Simulation summary

Calculations on the reaction C8H18O3P* + H2O → OctPO3H2 + OH* at a full inhibitor layer of octylphosphonic acid (bound by OctPO3H2 + OH* → PC8H18O3* + H2O; 4.1 per nm²) on amorphous SiO₂ with 4.1 OH/nm² (A = 1.45 nm², P = 10 Pa) with transition-state theory on r2SCAN+rVV10 (remark: this method missed its lab check on layers' densities and losses; one patch of a glass that a learned potential made; the reference surface relaxed to a lower form; the slab has a lower form) yield a kB T² d ln k_des/dT for the gaseous product at 250 °C of 1.44 eV, a log10 of the prefactor of desorption of the gaseous product in s⁻¹ at 250 °C of 22.3 and a log10 of the desorption rate constant of the gaseous product in s⁻¹ at 250 °C of 8.5.
With transition-state theory on ωB97M-V//r2SCAN+rVV10, we obtain for the reaction Mo(CO)6 → Mo(CO)5* + CO on pristine amorphous HfO₂ (A = 1.19 nm², P = 10 Pa) (remark: not checked against measurements; one patch of a glass that a learned potential made) a kB T² d ln k_des/dT for the gaseous product at 250 °C of 0.26 eV and a log10 of the desorption rate constant of the gaseous product in s⁻¹ at 250 °C of 12.0.